Calculated properties

K4CdBi2 (R-3m), (11-20) surface, 9.1 Å film
functional: DFT-LDA
ionization energy: 3.2 eV

ZrTiGe2O8 (Cmm2), (100) surface, 9.6 Å thick film
functional: DFT-LDA
ionization energy: 7.6 eV

ZrSnTe4 (Cmc2_1), 2D form, 1 ML
functional: r2SCAN+rVV10
ionization energy: 4.9 eV

SnGe2 (Imma), (110) surface, hydrogen-terminated film, 4.0 Å thick
functional: DFT (PBEsol)
ionization energy: 5.6 eV

tetragonal Na3SbS4 (P-42_1c), (100) surface, 10.6 Å thick film
functional: HSE06 hybrid DFT
ionization energy: 6.9 eV

Mg2ZnS2Se (Cmc21), (110) surface, 12.0 Å film
functional: vdW-DF-cx
ionization energy: 6.4 eV

Sn2SSe3 (Pmn2_1), 2D form, 2 ML
functional: PBEsol+D3
remark: doubtful
ionization energy: 6.0 eV

In2AsBi (I-42d), (110) surface, 4.6 Å thick film
functional: TASK
ionization energy: 4.8 eV

MgCd2S3 (Cmc2_1), (100) surface, 12.2 Å thick film
functional: DFT (PBEsol)
ionization energy: 6.4 eV

InAl4Sb5 (I-4), (100) surface, 4.9 Å thick film
functional: r2SCAN meta-GGA
ionization energy: 4.7 eV

BaCuBSe3 (C2/m), (100) surface, 10.3 Å thick film
functional: DFT (PBEsol)
remark: doubtful: the cells may differ in a second way, such as a distortion that only some of them made, so their differences needn't come from the stated change
ionization energy: 3.7 eV

Cd2OTe (I-42d), (110) surface, 8.2 Å thick film
functional: r2SCAN meta-GGA
ionization energy: 5.4 eV

RbAu3Si (R3m), (11-20) surface, 10.2 Å thick film
functional: TASK
ionization energy: 3.3 eV

Pb2CdSSe2 (Imm2), (010) surface, 8.9 Å film
functional: HSE06 hybrid DFT
ionization energy: 4.7 eV

BaZnOS (Pca2_1), (100) surface, 15.6 Å thick film
functional: r2SCAN meta-GGA
ionization energy: 4.4 eV

Ga2Al2P3As (P3m1), (11-20) surface, 9.7 Å thick film
functional: DFT (PBEsol)
ionization energy: 5.5 eV

In3Al2Sb5 (Imm2), (100) surface, 9.0 Å thick film
functional: DFT-LDA
ionization energy: 4.9 eV

CdZn3Se2Te2 (Cm), (010) surface, 10.5 Å thick film
functional: HSE06 hybrid DFT
ionization energy: 6.0 eV

TlSe-type TlS, (101) surface, 7.7 Å thick film
functional: DFT-LDA
ionization energy: 5.2 eV

BeCdO2 (I-42d), (110) surface, 6.5 Å film
functional: optB86b-vdW
ionization energy: 6.0 eV

Mg2Zn3S5 (I-4m2), (100) surface, 5.8 Å thick film
functional: HISS
ionization energy: 6.9 eV

Sr2MnO3Cl (P4/nmm), (100) surface, 5.8 Å thick film
functional: r2SCAN+rVV10
ionization energy: 3.4 eV

KBiS2 (P-3m1), (10-10) surface, 10.5 Å thick film
functional: LAK
ionization energy: 5.1 eV

CdZnO2 (Pna2_1), (010) surface, 10.3 Å thick film
functional: HSEsol
ionization energy: 6.7 eV

PdZnF6 (R-3), (11-20) surface, 7.5 Å thick film
functional: r2SCAN meta-GGA
ionization energy: 9.0 eV

Ca2PbBr6 (C2/m), sheet, 2 layers
functional: DFT-LDA
ionization energy: 7.5 eV

LiCaBi (Pnma), (100) surface, 7.7 Å film
functional: HSE12s
ionization energy: 3.9 eV

RbBaBr3 (Pmmn), (100) surface, 12.2 Å thick film
functional: HSE12s
ionization energy: 6.4 eV

GaAl2P2Sb (I-4m2), (100) surface, 10.0 Å thick film
functional: DFT-LDA
ionization energy: 5.0 eV

Cr4SnS8 (F-43m), (001) surface, 10.0 Å film
functional: r2SCAN meta-GGA
ionization energy: 5.6 eV

HfSeHBr, neutral Hf vacancy in a sheet, cell size N_atoms = 36
functional: HSE06 hybrid DFT
remark: doubtful
ionization energy: 6.7 eV

MnPd2O6 (P-31m), 2D form, 1 ML
functional: DFT-LDA
ionization energy: 7.8 eV